DFT results

Task: estimate the ωB97M-V/SMD//B3LYP-D4 result for acidic Si–N hydrolysis (cluster: Si(CH3)2(NH2)-NHSiH3, model for: SiCN, etchant: aq. H3O⁺) (3 additional explicit H₂O, etchant at 1 mol L⁻¹, associative reaction path) (remark: this method missed its lab check).
Answer: Gibbs free energy of the reactant complex relative to the separated reactants at 25 °C -26.5 kJ mol⁻¹, free energy of TS1 with respect to the isolated reactants at 25 °C (Si–O formation with 2 H transfers) 20.5 kJ mol⁻¹, relative free energy ΔG of the adduct IM1 at 25 °C (separated reactants taken as zero) 14.1 kJ mol⁻¹, relative free energy of the second transition structure (H transfer) at 25 °C, with the sum of the isolated reactants set to zero 14.2 kJ mol⁻¹, relative Gibbs energy of the adduct INT2 (25 °C, separated reactants as zero) -41.4 kJ mol⁻¹ and TS3 free energy vs. free reactants (Si-N bond rupture, 25 °C) -31.2 kJ mol⁻¹

Task: estimate the LC-ωPBE-D3(BJ)/SMD//B3LYP-D4 result for the aqueous cleavage of the Si-N bond of Si(NHSiH3)2(OH)-NHSiH3 (a cluster model of silicon nitride) by HF with H3O⁺ (3 further explicit waters, etchant at 1 mol/L, its parts already together, associative path) (remark: this method missed its lab check).
Answer: Gibbs free energy of the reactant complex relative to the separated reactants at 25 °C 8.7 kJ mol⁻¹, free energy of TS1 with respect to the isolated reactants at 25 °C (Si–F formation with 2 H transfers) 32.8 kJ mol⁻¹, relative free energy ΔG of the adduct IM1 at 25 °C (separated reactants taken as zero) -12.5 kJ mol⁻¹, relative free energy of the second transition structure (H transfer) at 25 °C, with the sum of the isolated reactants set to zero -14.5 kJ mol⁻¹, relative Gibbs energy of the adduct INT2 (25 °C, separated reactants as zero) -30.5 kJ mol⁻¹ and TS3 free energy vs. free reactants (Si-N bond rupture, 25 °C) -3.0 kJ mol⁻¹

Task: estimate the r²SCAN-D4/SMD//B3LYP-D4 result for the aqueous cleavage of the Si-N bond of Si(NH2)3-NHSiF3 (a cluster model of silicon nitride) by HF with H3O⁺ (3 further explicit waters, etchant at 1 mol/L, its parts already together, associative path) (remark: this method missed its lab check).
Answer: Gibbs free energy of the reactant complex relative to the separated reactants at 25 °C -24.6 kJ mol⁻¹, Gibbs free energy of the first transition state (Si-O bond formation and H transfer) relative to the separated reactants at 25 °C -1.8 kJ mol⁻¹, relative free energy ΔG of the adduct IM1 at 25 °C (separated reactants taken as zero) -44.6 kJ mol⁻¹, relative Gibbs energy of the adduct INT2 (25 °C, separated reactants as zero) -87.3 kJ mol⁻¹, Gibbs energy ΔG of transition state 3 (hydrogen transfer step) with respect to infinitely separated reactants at 25 °C -76.0 kJ mol⁻¹ and G_rel of the 3rd intermediate (adduct, T = 25 °C, zero at isolated reactants) -83.9 kJ mol⁻¹

Q: What does PBE0-D3(BJ)/SMD//B3LYP-D4 give for the aqueous cleavage of the Ge-O bond of Ge(OH)3-OGeH3 (a cluster model of GeO2) by H2O2 (keeping its O-O bond) (3 further explicit waters, etchant at 1 mol/L, associative path) (remark: this method missed its lab check)?
A: The Gibbs free energy of the reactant complex relative to the separated reactants at 25 °C is 14.1 kJ mol⁻¹, the relative free energy ΔG of the adduct IM1 at 25 °C (separated reactants taken as zero) is 48.9 kJ mol⁻¹, the relative free energy of the second transition structure (H transfer) at 25 °C, with the sum of the isolated reactants set to zero is 53.5 kJ mol⁻¹, the relative Gibbs energy of the adduct INT2 (25 °C, separated reactants as zero) is 50.4 kJ mol⁻¹, the G_rel of the 3rd intermediate (adduct, T = 25 °C, zero at isolated reactants) is 42.8 kJ mol⁻¹ and the G(TS4) − G(separated reactants) for Ge-O cleavage at 25 °C is 50.8 kJ mol⁻¹.

Task: estimate the ωB97M-V/C-PCM//B3LYP-D4 result for the breaking of the silicon-silicon bond in SiHF2-SiH3 (a molecular model of silicon) by liquid water (in neat water with 3 additional explicit waters, associative route) (remark: this method missed its lab check).
Answer: Gibbs free energy of the reactant complex relative to the separated reactants at 25 °C 18.9 kJ mol⁻¹, free energy of TS1 with respect to the isolated reactants at 25 °C (Si–O formation with 2 H transfers) 60.3 kJ mol⁻¹, Gibbs free energy of the intermediate (adduct) relative to the separated reactants at 25 °C 37.8 kJ mol⁻¹, free energy of the second transition state (Si–Si bond breaking, 3 hydrogen transfers) with respect to the isolated reactants at 25 °C 97.3 kJ mol⁻¹ and Gibbs energy ΔG of the post-reactive complex relative to the reactants at infinite separation (25 °C) -108.0 kJ mol⁻¹

Q: What does LC-ωPBE-D3(BJ)/SMD//B3LYP-D4 give for the wet-etch step in which aqueous HF2⁻ breaks the Ge-O bond of the GeO2 cluster model GeCl3-OGeH3 (3 additional explicit H₂O, etchant at 1 mol L⁻¹, associative reaction path) (remark: this method missed its lab check)?
A: The Gibbs free energy of the reactant complex relative to the separated reactants at 25 °C is 34.5 kJ mol⁻¹, the relative free energy ΔG of the adduct IM1 at 25 °C (separated reactants taken as zero) is 9.7 kJ mol⁻¹, the relative Gibbs energy of TS2 (Ge-O formation and H transfer, 25 °C, separated reactants = 0) is 31.2 kJ mol⁻¹, the relative Gibbs energy of the adduct INT2 (25 °C, separated reactants as zero) is 9.9 kJ mol⁻¹, the ΔG(TS3, 2 H transfers) vs. separated reactants at 25 °C is 14.6 kJ mol⁻¹ and the G_rel of the 3rd intermediate (adduct, T = 25 °C, zero at isolated reactants) is 8.9 kJ mol⁻¹.

Task: estimate the DLPNO-CCSD(T)/CBS//B3LYP-D4 plus ωB97M-V/SMD solvation result for the aqueous cleavage of the Si-N bond of Si(NH2)3-NH2 (a cluster model of silicon nitride) by HF with H3O⁺ (3 further explicit waters, etchant at 1 mol/L, its parts already together, associative path) (remark: this method missed its lab check).
Answer: Gibbs free energy of the reactant complex relative to the separated reactants at 25 °C -41.4 kJ mol⁻¹, ΔG of TS1 for Si-O bond formation at 25 °C with respect to the separate reactants -31.7 kJ mol⁻¹, relative free energy ΔG of the adduct IM1 at 25 °C (separated reactants taken as zero) -77.7 kJ mol⁻¹, relative free energy of the second transition structure (H transfer) at 25 °C, with the sum of the isolated reactants set to zero -60.8 kJ mol⁻¹, relative Gibbs energy of the adduct INT2 (25 °C, separated reactants as zero) -103.8 kJ mol⁻¹ and ΔG(TS3, 2 H transfers) vs. separated reactants at 25 °C -89.5 kJ mol⁻¹

Q: What does LC-ωPBE-D3(BJ)/SMD//B3LYP-D4 give for the Si–Si bond-breaking reaction in H2O solution between the HF2⁻ anion and an edge Si(OH)2-Si unit of the H-saturated Si10 cage representing a silicon (100) facet (3 additional explicit H₂O, etchant at 1 mol L⁻¹, associative reaction path) (remark: this method missed its lab check)?
A: The Gibbs free energy of the reactant complex relative to the separated reactants at 25 °C is 9.7 kJ mol⁻¹, the Gibbs free energy of the first transition state (Si-F bond formation and H transfer) relative to the separated reactants at 25 °C is 59.8 kJ mol⁻¹, the relative free energy ΔG of the adduct IM1 at 25 °C (separated reactants taken as zero) is 44.5 kJ mol⁻¹, the G_rel of the second TS (Si–Si bond rupture, 25 °C, zero at the isolated reactants) is 57.3 kJ mol⁻¹, the Gibbs energy of the 2nd intermediate with respect to the infinitely separated reactants at 25 °C (bond ruptured, new group attached to the centre) is 48.8 kJ mol⁻¹ and the ΔG(TS3, 3 H transfers) vs. separated reactants at 25 °C is 52.6 kJ mol⁻¹.

Task: estimate the ωB97M-V/SMD//B3LYP-D4 result for HF2⁻ attack on GeH3-H in water leading to Ge–H cleavage (3 more waters included explicitly, 1 mol dm⁻³ etchant, proceeds directly with no adduct) (remark: this method missed its lab check).
Answer: Gibbs free energy of the reactant complex relative to the separated reactants at 25 °C 26.9 kJ mol⁻¹, ΔG‡ vs. separated reactants (Ge–F formation, Ge–H cleavage, H transfer, 25 °C) 128.3 kJ mol⁻¹ and Gibbs energy ΔG of the post-reactive complex relative to the reactants at infinite separation (25 °C) 10.4 kJ mol⁻¹

Q: What does PBE0-D3(BJ)/SMD//B3LYP-D4 give for the reaction Si(OH)2F-OSi(OH)3 + HO2⁻ (aq, Si-O cleavage, anion O-O bond kept, SiO2 cluster model) (3 additional explicit H₂O, etchant at 1 mol L⁻¹, associative reaction path) (remark: this method missed its lab check)?
A: The Gibbs free energy of the reactant complex relative to the separated reactants at 25 °C is -38.0 kJ mol⁻¹, the ΔG of TS1 for Si-O bond formation at 25 °C with respect to the separate reactants is -3.8 kJ mol⁻¹, the Gibbs free energy of the intermediate (adduct) relative to the separated reactants at 25 °C is -27.0 kJ mol⁻¹, the G_rel(TS2) at 25 °C (Si–O bond rupture, isolated reactants = 0) is 20.8 kJ mol⁻¹ and the Gibbs energy ΔG of the post-reactive complex relative to the reactants at infinite separation (25 °C) is -18.3 kJ mol⁻¹.

Q: What does ωB97M-V/C-PCM//B3LYP-D4 give for the aqueous cleavage of the Si-O bond of SiH3-OH by HF (3 further explicit waters, etchant at 1 mol/L, associative path) (remark: this method missed its lab check)?
A: The Gibbs free energy of the reactant complex relative to the separated reactants at 25 °C is 14.5 kJ mol⁻¹, the relative free energy ΔG of the adduct IM1 at 25 °C (separated reactants taken as zero) is 60.6 kJ mol⁻¹, the relative Gibbs energy of the adduct INT2 (25 °C, separated reactants as zero) is 6.1 kJ mol⁻¹ and the Gibbs energy ΔG of the post-reactive complex relative to the reactants at infinite separation (25 °C) is 5.0 kJ mol⁻¹.

Q: What does r²SCAN-D4/SMD//B3LYP-D4 give for the aqueous cleavage of the Si-O bond of Si(C2H5)(OH)2-OSiH3 (a cluster model of a low-k film or a silane's monolayer) by HF (3 additional explicit H₂O, etchant at 1 mol L⁻¹, associative reaction path) (remark: this method missed its lab check)?
A: The Gibbs free energy of the reactant complex relative to the separated reactants at 25 °C is 15.5 kJ mol⁻¹, the relative free energy ΔG of the adduct IM1 at 25 °C (separated reactants taken as zero) is 61.7 kJ mol⁻¹, the relative Gibbs energy of the adduct INT2 (25 °C, separated reactants as zero) is 48.0 kJ mol⁻¹ and the Gibbs energy ΔG of the post-reactive complex relative to the reactants at infinite separation (25 °C) is 8.5 kJ mol⁻¹.

Task: estimate the r²SCAN-D4/SMD//B3LYP-D4 result for acidic Ge–O hydrolysis (cluster: GeCl3-OGeH3, model for: GeO2, etchant: aq. H3O⁺) (3 additional explicit H₂O, etchant at 1 mol L⁻¹, associative reaction path) (remark: this method missed its lab check).
Answer: Gibbs free energy of the reactant complex relative to the separated reactants at 25 °C 35.8 kJ mol⁻¹, ΔG of TS1 for Ge-O bond formation at 25 °C with respect to the separate reactants 61.2 kJ mol⁻¹, relative free energy ΔG of the adduct IM1 at 25 °C (separated reactants taken as zero) 56.4 kJ mol⁻¹, relative Gibbs energy of the adduct INT2 (25 °C, separated reactants as zero) 63.5 kJ mol⁻¹, G_rel of the 3rd intermediate (adduct, T = 25 °C, zero at isolated reactants) 48.7 kJ mol⁻¹ and G(TS4) − G(separated reactants) for Ge-O cleavage at 25 °C 62.1 kJ mol⁻¹

Q: What does PBE0-D3(BJ)/SMD//B3LYP-D4 give for the aqueous cleavage of the As-O bond of As(OH)2-OAs(OH)2 (a cluster model of the native oxide of a III-V compound of As) by HCl (1 M pre-complexed etchant, +3 explicit H2O, direct reaction, no adduct formed) (remark: this method missed its lab check)?
A: The Gibbs free energy of the reactant complex relative to the separated reactants at 25 °C is 7.7 kJ mol⁻¹, the Gibbs free energy of the transition state (As–Cl formation, As–O cleavage and H transfer) relative to the separated reactants at 25 °C is 44.9 kJ mol⁻¹ and the Gibbs energy ΔG of the post-reactive complex relative to the reactants at infinite separation (25 °C) is 5.3 kJ mol⁻¹.

Task: estimate the r²SCAN-D4/SMD//B3LYP-D4 result for the hydrolysis of the Si–H bond of the silicon cluster model Si(SiH3)F2-H in water (in neat water with 3 additional explicit waters, associative route) (remark: this method missed its lab check).
Answer: Gibbs free energy of the reactant complex relative to the separated reactants at 25 °C 17.4 kJ mol⁻¹, free energy of TS1 with respect to the isolated reactants at 25 °C (Si–O formation with 2 H transfers) 34.0 kJ mol⁻¹, Gibbs free energy of the intermediate (adduct) relative to the separated reactants at 25 °C 17.9 kJ mol⁻¹, free energy of the second transition state (Si–H bond breaking and hydrogen transfer) with respect to the isolated reactants at 25 °C 38.8 kJ mol⁻¹ and Gibbs energy ΔG of the post-reactive complex relative to the reactants at infinite separation (25 °C) -88.7 kJ mol⁻¹

Q: What does ωB97M-V/SMD//B3LYP-D4 give for the hydrolysis of the Ge-H bond of Ge(SiH3)3-H (SiGe cluster model) in water (pure water, 3 explicit water molecules added, direct reaction, no adduct formed) (remark: this method missed its lab check)?
A: The Gibbs free energy of the reactant complex relative to the separated reactants at 25 °C is 19.8 kJ mol⁻¹, the ΔG‡ vs. separated reactants (Ge–O formation, Ge–H cleavage, H transfer, 25 °C) is 196.5 kJ mol⁻¹ and the Gibbs energy ΔG of the post-reactive complex relative to the reactants at infinite separation (25 °C) is 34.7 kJ mol⁻¹.